First-principles data

* ramsdellite-type titanium(IV) oxide: GFN1-xTB (tight binding) hole mass (harmonic mean over directions) 1.148 m_e [experiment: TiO2 (anatase, I41/amd): hole mass 0.8 m_e]